Computed values

compound	space group	theory	result
Mg3Zn2S5	I4/mmm	DFT-PBEsol	crystallographic density Dx 3.606 g/cm3; mean NN distance 2.542 Å; lattice parameter a 3.619 Å; length of lattice vector c 25.59 Å; mean distance d_avg of the 6 nearest atoms from the S site 2.559 Å
Hf3CoNi2P3	Amm2	DFT-PBE	crystallographic density Dx 10.57 g/cm3; mean NN distance 2.428 Å; lattice parameter a 3.716 Å; unit-cell edge length b 10.96 Å; length of lattice vector c 6.206 Å; mean distance d_avg of the 11 nearest atoms from the Hf site 2.768 Å